Calculated properties

K2SiO3 (potassium metasilicate) in #63 | r2SCAN | energy of formation: -2.52 eV/atom; vs expt.: K2SiO3 (phase not stated): formation enthalpy = -365.9 kcal/mol (298 K)
KBaTiNbO6 in #160 | r2SCAN | net moment: 0.00 μB/atom
Rb3As7 in Cc | HSE06 | calculated least direct gap: 2.28 eV
Ba2NiMnO6 in Fm-3m | r2SCAN+U | largest atomic moment: 2.60 μB | magnetisation: 0.64 T | size of the spin polarisation at Fermi level: 99 % | lead of parallel spins over the best other order: 56 meV per magnetic atom
Ce2EuO4 in Fd-3m | r2SCAN | density: 6.34 g/cm³ | energy above competing phases: 57 meV/atom | cohesive energy: 6.49 eV/atom
K2NiAs2 in #63 | PBE | density: 3.49 g/cm³ | cohesive energy: 2.91 eV/atom
MnPtBi in F-43m | r2SCAN | largest atomic moment: 4.24 μB | magnetisation: 0.77 T | size of the spin polarisation at Fermi level: 23 % | lead of parallel spins over the best other order: 94 meV per magnetic atom
Ta3Fe3B2C in #189 | PBE | volume: 10.8 Å³/atom
MnV2O3(OH)3 in #1 | r2SCAN+U+rVV10 | energy of formation: -1.88 eV/atom
Li2CaThSe4 in #6 | rev-vdW-DF2 | density: 4.71 g/cm³ | energy above competing phases: 58 meV/atom
CuAuO in #139 | HSE06 | volume: 16.3 Å³/atom
YbFe4Al8 in I4/mmm | r2SCAN | density: 5.37 g/cm³ | energy above competing phases: -30 meV/atom | cohesive energy: 4.15 eV/atom | states at Fermi level: 0.53 per eV per atom